crystal & symmetry & theory & remark & result \\
\hline
tetragonal lithium orthoantimonate & I4/mmm & DFT-LDA & doubtful: it includes the strain energy of another functional's geometry & E_form -2.09 eV/atom \\
hexagonal ScGa3C3 & P63/mmc & r2SCAN meta-GGA & - & orientationally averaged effective hole mass (harmonic average) 0.365 mₑ \\